DFT-HSE06 predicts that orthorhombic SrNiRuGe₂ in F222 has a theoretical band gap E_g of 0.0 eV.
DFT-r2SCAN gives triclinic Hf₈CN₅ in P1 an electronic density of states near the Fermi level (within about 0.4 eV) of 0.449 states/eV per atom.
DFT-HSE06 predicts that a monoclinic Pt₆Ni₅Al(100) slab in C2/m (19.4-Å-thick slab) has an electronic density of states near the Fermi level (within about 0.2 eV) of 0.265 states/eV per atom, a spin polarization near the Fermi level of -12.42 % and a highest spin moment of any atom of 1.357 μB.
r2SCAN+rVV10+SOC predicts that tetragonal HfZr₄Ag in P4/mmm has an electronic density of states near the Fermi level (within about 0.4 eV) of 1.039 states/eV per atom.